ZrNiSi3 [Cmmm] by r2SCAN+rVV10 (remark: doubtful: it includes the strain energy of another functional's geometry) → energy of formation -0.65 eV per atom
WMo3CrC5 [Amm2] by PET-OMat-S (machine-learned potential) → energy of formation -0.14 eV per atom
SnHg2Zn3Se6 [C2] by TM (remark: doubtful: it includes the strain energy of another functional's geometry) → energy of formation -0.32 eV per atom
ZnSnGePAs [P1] by optB86b-vdW → energy of formation -0.05 eV per atom
CaO2 [I41/amd] by PBEsol → energy of formation -1.30 eV per atom [measured: CaO2 (I4/mmm): formation enthalpy -157.5 kcal/mol]
SrMg2Au2Pb2 [R-3m] by HSE06 → energy of formation -0.45 eV per atom
Rh2In3 [P-3m1] by MACE-MPA-0 (machine-learned potential) → energy of formation -0.39 eV per atom
C5H4N2O3Se2 [P-1] by HSE06+D3(BJ) → energy of formation -0.33 eV per atom
Ag2MgSiS2Se2 [C2] by PET-MAD-S 1.6 (machine-learned potential) → energy of formation -0.69 eV per atom
BaAgAuSiTe3Se [P1] by WC (remark: doubtful: it includes the strain energy of another functional's geometry) → energy of formation -0.48 eV per atom
Mg4SSe2Te [C222], C222 order by SCAN (remark: doubtful: it includes the strain energy of another functional's geometry) → energy of formation -1.37 eV per atom
Ir2PtAl3 [P4/mmm] by mBEEF → energy of formation -1.10 eV per atom
Ti4IrNiAl6 [Imm2] by r2SCAN → energy of formation -0.56 eV per atom
Cu3SbTe4 [P-43m] by LDA → energy of formation -0.01 eV per atom
cubic perovskite RbPbCl3 [Pm-3m] by WC → energy of formation -1.58 eV per atom
Ni4CuAl3 [Pmmm] by PBEsol (remark: doubtful: it relaxed to a cell whose proportions differ from the given one's by over 8%) → energy of formation -0.52 eV per atom